## gaseous IrOCl, name: chlorooxoiridium
r2SCAN-D4//ωB97X-D3(BJ) results
relative electronic energy of the triplet (singlet = 0): 0.43 eV